DFT results

We ran HSE06 at r²SCAN's lattice on the nitrogen-hydrogen pair (N_P–H_i) in GaP (gallium phosphide) (charge state +1, C_3v symmetry) and found that its defect bond length d_N-H from a single-k-point calculation in the 64-site supercell is 1.021 Å. We ran r²SCAN+rVV10 on an N atom (bonded to H and 2 C, and to Ir of the surface) of intact adsorbed HNEt2 on uncovered (111) face of iridium (surface coverage 0.98 nm⁻²) and found that its N–H bond length is 1.02 Å, its N–C bond length is 1.49 Å, its N(adsorbate)-Ir(surface) bond distance is 2.19 Å and its height h above the top non-H atom of the adsorbate-free slab is 2.3 Å. When a surface N atom (bonded to H and 3 Ti, and to Hf of the adsorbate; donating an H bond to Br; 0.1 Å above the adsorbate-free surface's top heavy atom; one of 3 alike) beside intact adsorbed HfBr4 on fully NH-covered TiN(111), with NH on the N sites that continue the bulk lattice (surface coverage 1.08 nm⁻²) is calculated with r²SCAN+rVV10 (remark: an idealized termination), the N–H bond length is 1.03 Å, the minimum bond distance r_min(N–Ti) is 2.05 Å, the longest N-Ti bond distance is 2.17 Å, the length of the N-Hf bond to the adsorbed species is 2.37 Å and the donated H-bond length (H···Br) is 2.37 Å.